First-principles data

| compound | space group | case | method | remark | result |
|---|---|---|---|---|---|
| amorphous InGaZnO4 (cooled at 3 K/ps) | - | 10 non-hydroxyl O atoms (those within 4 Å of the defect) at interstitial H (charge -1; as a hydroxyl; nearest metals Ga at 2.3 Å, Zn at 2.4 Å, Zn at 2.5 Å, Zn at 2.6 Å and In at 2.6 Å) | r2SCAN | not checked against measurements; a learned potential made the glass; it may ionize in a larger cell; metals trap two of the electrons, and in HSE06 such forms are almost never as stable as charge +1; without the cell's charged background, about 0.2 eV higher per unit of positive charge | mean O 1s binding energy shift in the initial-state approximation, relative to the same atoms without the defect 0.14 eV |
| anatase TiO2 | I41/amd | Cr on Ti's site, charge +1, spin 1/2, about Cs symmetry, nucleus: O with 1 Cr at 1.63 Å and 2 Ti at 2.24 to 2.35 Å, 1.63 Å from the atom with the most spin | PBEsol on HSE06 geometries | - | ¹⁷O A_iso 4.71 MHz; A_dip(¹⁷O) (A∥ = A_iso + 2A_dip) 5.01 MHz; nuclear quadrupole coupling constant of ¹⁷O 1.75 MHz; Voronoi atomic spin population ρ -0.089 electrons |
| Ca-Si co-doped h-BN-like AlN (16.7% Ca, 16.7% Si of cation sites), constrained to be planar | - | -1% biaxial strain relative to the wurtzite phase's (0001) plane, one Al₃₂Ca₈Si₈N₄₈ SQS cell | r2SCAN+rVV10 | not checked against measurements | a-axis lattice parameter 3.149 angstrom; unit-cell parameter c 5.009 angstrom |
| near-interface Si dangling bond with three C back-bonds at Al₂O₃/4H-SiC(0001) | - | 0.9 Å into the 4H-SiC from interface 1, the Si face, (0001), of 4H-SiC against Al2O3, total charge +1, reaction: Si-H → bare Si + H in a nearby bond | HSE06 | one path at one site in one model; this method missed its lab check | energy of the transition state relative to the neutral passivated site alone and a hole at the valence edge of 4H-SiC 2.13 eV |
| SiO₂(101) (α-cristobalite) terminated by 2.4 OH and 2.4 trimethylsilyloxy groups per nm² | - | band of the antisymmetric deformation of CH3 bonded to Si (4 modes per cell) at the reacting site before the step O-H* + SiMe3(NMe2) → O-SiMe3* + HNMe2, 1.6 nm² supercell | PBEsol | not checked against measurements; one of several forms of this termination | IR band intensity per simulation cell (electric field along the surface normal) 3.8 km/mol |
| pristine copper (100) substrate | - | Si atom (in ClH2Si; bonded to 2 H and Cl, and to 2 Cu of the surface) of reacted SiH2Cl2 (split into ClH2Si (on Cu) and Cl (on Cu)), coverage 0.99 × 10¹⁴ cm⁻² | r2SCAN on r2SCAN+rVV10 geometries | other products may be lower | Q_Bader of Si (ground state) 1.78 e; q_Bader(Si) with the core hole (hole charge included) 0.84 e; Bader electrons gained by the adsorbate upon core-hole creation (overestimates the charge transfer) 1.04 |
| the reaction Mo((CH3)3CN)2Cl2* → Mo((CH3)3CN)2Cl* + Cl* on Mo(110) precovered with 3.4 C2H5 per nm² | - | 1.75 nm² cell | r2SCAN+rVV10//rev-vdW-DF2 | the same calculation in rev-vdW-DF2 missed its lab check on clean surfaces' barriers; the saddle has no imaginary mode on a rigid slab | energy of the activated complex relative to the reactant in the gas phase -4.45 eV |
| SiMe3(NMe2) adsorbed on Si(111), with one F on each top Si atom | - | non-dissociative adsorption, θ = 0.87 nm⁻² | r2SCAN+rVV10 | the gap nearly closes, so it's sensitive to the cell and method; an idealized termination | energy cost of deforming the surface to its adsorbed geometry 0.00 eV; ΔE_def of the adsorbate 0.00 eV; interaction energy between the deformed adsorbate and the deformed surface -0.38 eV; E_ads,nl (nonlocal dispersion part of the adsorption energy) -0.30 eV |
| wurtzite AlN | P63mc | B on Al's site next to Si on Al's site, charge 0, spin 1/2, about C1 symmetry, nucleus: Al with 4 N at 1.88 to 1.94 Å and 1 B at 2.46 Å, 2.46 Å from the atom with the most spin | r2SCAN on HSE06 geometries | the isotropic part lacks core polarization | ²⁷Al isotropic hyperfine coupling constant -11.6 MHz; ²⁷Al anisotropic hyperfine constant b (A∥ = a + 2b) 6.13 MHz |
| amorphous In-Ga-Zn oxide (In:Ga:Zn = 3:2:1) | - | O atom (bonded to 1 In and 2 Ga; 2.99 Å from the defect) at interstitial H (charge -1; as a hydroxyl; nearest metals Ga at 2.5 Å, In at 2.7 Å, In at 2.9 Å, In at 2.9 Å and In at 3.0 Å) | r2SCAN | such values missed their lab check; a learned potential made the glass; it may ionize in a larger cell; metals trap two of the electrons, and in HSE06 such forms are almost never as stable as charge +1; includes a lasting rearrangement of the glass | oxygen-17 quadrupolar coupling C_Q 4.01 MHz; EFG asymmetry parameter η 0.15 |
| the second transition state in the aqueous cleavage of the In-O bond of In(OH)2(H2O)-OGa(OH)2(H2O) (a cluster model of an oxide of In, Ga, Zn or Sn, such as IGZO or ITO) by oxalic acid | - | 3 further explicit waters, etchant at 1 mol/L, a path on which the metal first binds the new group; at this point: In-O forms | ωB97M-V/SMD//B3LYP-D4 | - | WBI(In–O_leaving) 0.36; intrinsic atomic orbital (IAO) charge on the In center 1.63 e; leaving O atom charge (IAO) -0.85 e; Wiberg bond order (WBO) of the forming indium–oxygen bond 0.04 |
| a-InGaZnO (In:Ga:Zn = 2:1:2) | - | Zn atom (bonded to 4 O at 1.99 to 2.09 Å), pristine, quenched model 5 | LAK on r2SCAN geometries | such values missed their lab check; a learned potential made the glass | ⁶⁷Zn C_Q -10.7 MHz |
| amorphous In-Ga oxide (In:Ga = 1:5) | - | O atom (neighbours Ga at 1.80 Å (which has 4 O), Ga at 1.90 Å (5 O), Ga at 2.10 Å (5 O)), defect-free, quenched sample 4, 1 eV broadening, energy scale calibrated to ZnO's measured peak | r2SCAN with half a core hole | not checked against measurements; a learned potential made the glass | O K-edge XAS peak cross-section (1st of 2 peaks) 0.85 Mb; oxygen K-edge photoabsorption cross section at peak 2 of 2 1.41 Mb |
| amorphous Ga-Zn mixed oxide with a molar Ga-to-Zn ratio of 1:1 | - | O atom (neighbours Ga at 1.81 Å (which has 4 O), Zn at 1.91 Å (4 O), Zn at 1.91 Å (4 O)), quenched, defect-free, sample ID 6, 1 eV broadening applied, energy calibrant: measured ZnO peak | r2SCAN with a full core hole | not checked against measurements; a learned potential made the glass | O K-edge XAS peak cross-section (1st of 4 peaks) 1.01 Mb; oxygen K-edge photoabsorption cross section at peak 2 of 4 0.77 Mb; O K-edge XAS peak height (absolute cross section, 3rd of 4 peaks) 0.64 Mb; peak absorption cross section σ_peak at the oxygen K edge (4th peak out of 4) 0.48 Mb |
| reaction Ti(CH3)2(NH3)Cp2* → Ti(CH3)2Cp2* + NH3* on N/Ti-terminated TiN(100) | - | - | optB88-vdW//rev-vdW-DF2 | the same calculation in rev-vdW-DF2 missed its lab check | activation energy from the adsorbed reactant 0.68 eV |
| bare Ni(111) | - | ordered monolayer of the carboxylic acid C5H10O2 (R-COOH → RCOO* + ½ H2, R = butyl), 5.5 molecules per nm², 2 per cell | BEEF-vdW on rev-vdW-DF2 geometries | this kind of calculation missed its lab check; such changes were mostly too negative | work function shift relative to the uncoated surface -1.35 eV |
| diffusion of the pair of substitutional S and a vacancy on Si sites along the coincidence interface of tetragonal WSi2(110) with Ti-terminated TiN(111) | - | matched at 4:9 surface cells, rotated by 0.2°, TiN strained by 1.2% and 0.4% | r2SCAN | this method missed its lab check; an idealized interface | defect segregation energy with respect to bulk WSi₂ (negative = bound) -2.02 eV |
| decomposition of surface-bound Ir(CH₂CHCH₂) to surface-bound Ir(CH₂CCH₂) and H on Ir(111) with 5.8 coadsorbed N atoms per nm² | - | 1.03 nm² surface supercell | rev-vdW-DF2 | the barrier may be too low, as DFT didn't follow the whole path; DFT didn't follow the whole path | TS C···H distance (bond cleavage) 1.50 angstrom; abs(ν_imag) at the TS, rigid slab 627 cm-1; Q_ads^TS (Bader, net) 0.26 e; ZPE difference between transition state and initial state -0.17 eV |
| amorphous phase of Al₂O₃ | - | one triplet O2 molecule, lowest-energy site in one cell, centered 2.36 Å from the nearest atom of the pristine glass, shortest contact O–Al 2.37 Å | rev-vdW-DF2 on r2SCAN+rVV10 geometries | not checked against measurements; a learned potential made the glass; the search can miss sites where the gas takes an electron or reacts | dissolution energy (referenced to the free gas, negative if favorable) 0.57 eV |
| a free-standing (101) film of 8 cation layers cut from polar orthorhombic (Pca21) Hf0.5Zr0.5O2 | - | polar axis c, Hf and Zr in alternate planes, with 1 × (NH2⁻ added on the positive face and H⁺ added on the negative face) per 37 Å² cell | r2SCAN on r2SCAN+rVV10 geometries | not checked against measurements; the bare film is only metastable | NH₃ uptake energy of the bare film, normalised to the number of charge pairs placed on its faces (negative if favourable) -2.491 eV |
| H diffusion along the coincidence interface of Rh(111) with N-terminated wurtzite AlN(000-1) | - | 4:3 lattice match, 30° rotation, strains of -0.1% and -0.1% in AlN | r2SCAN | this method missed its lab check; an idealized interface | relative stability of substitutional H (energy above the lowest-energy H state there) 0.19 eV; energy penalty for interstitial occupancy by H relative to its most stable state there 0.00 eV |
| dissociation of adsorbed Si₃H₈ into adsorbed SiH₃SiHSiH₃ and H on the Br-covered, Si-terminated TaSi₂(101̄2) surface (7.9 Br nm⁻²) | - | 1.53 nm² surface supercell | harmonic transition-state theory on RPBE//rev-vdW-DF2 | the surface itself rearranges; an adsorbed state may be short-lived; it may split as it lands; the layer has a lower arrangement that the search missed; the layer rearranges into a higher form than its reference, and a lower one may exist; may include a further rebuilding of the surface; only an estimate, as no saddle converged; the reactant is unbound in this method, so this means little | log10 k_fwd (s⁻¹) at 200 °C -17.3; log10 k_fwd (s⁻¹) at 300 °C -12.3; log10 k_fwd (s⁻¹) at 400 °C -8.8 |
| C on O's site with added H near the interface of amorphous HfO2 on amorphous InGaZnO4 | - | 3.7 Å into the amorphous InGaZnO4 from interface 2 | HISS | one site in one model; shallow levels aren't counted; the passivant doesn't stay bonded at the defect; includes a wider rearrangement of the stack; its depth differs with its charge | stable charge state at the VBM of amorphous InGaZnO₄ 7 e; stable charge state with the Fermi level at the conduction band minimum of a-InGaZnO₄ 5 e |
| TiN(001)/a-Al₂O₃/TiN(001) stack with 5.2 extra O atoms per nm² | - | O atom (bonded to 4 Al at 1.84 to 2.18 Å; 2.9 Å from the defect's centre; 5.0 Å into the amorphous Al2O3 from the electrode's outer plane) at an O vacancy (2.1 Å into the amorphous Al2O3 from the electrode's outer plane) in a stack | PBEsol ΔSCF on r2SCAN geometries | atoms' shifts narrowly missed their lab check; one small model of the interface; the stack has a lower, rebuilt form; the shift's zero is unsure by a few tenths of an eV | O 1s binding energy shift with respect to the average in defect-free amorphous Al₂O₃ at 3–5.5 Å from the metal 1.70 eV; initial-state binding-energy shift ΔE_init of O 1s w.r.t. the site average in pristine a-Al₂O₃ at a distance of 3 to 5.5 Å from the metal 1.80 eV; O 1s final-state shift relative to the mean line of defect-free amorphous Al₂O₃ between 3 and 5.5 Å from the metal -0.10 eV |